Computed values

| compound | symmetry | method | remark | p-type Fermi-level pinning energy relative to the valence band maximum [eV] | n-type pinning energy below the conduction band minimum [eV] |
|---|---|---|---|---|---|
| KS2O3 | #9 | r2SCAN with HSE06 band edges | only lower bounds | 0.94 | 2.41 |